Simulation summary

diamond cubic Si (Fd-3m), Sn on Si's site next to Te on Si's site, charge +1, spin 1/2, about C3v symmetry, nucleus: Si with 4 Si at 2.35 to 2.36 Å, 5.76 Å from the atom with the most spin, mean of 6 alike
functional: DD-PBE0 on HSE06 geometries
remark: probably depends on the cell's size; the isotropic part lacks core polarization
isotropic HFCC of ²⁹Si: -19.0 MHz
b(²⁹Si) (A∥ = a + 2b): -0.34 MHz

4H-SiC (P63mc), B on Si's site next to Mg on Si's site, 4H polytype, charge +1, spin 1, on the quasi-cubic site of Si and the quasi-cubic site of Si, about C1 symmetry, nucleus: Si with 4 C at 1.85 to 1.88 Å, 1.85 Å from the atom with the most spin
functional: r2SCAN on HSE06 geometries
remark: the isotropic part lacks core polarization
isotropic HFCC of ²⁹Si: 13.3 MHz
b(²⁹Si) (A∥ = a + 2b): 0.34 MHz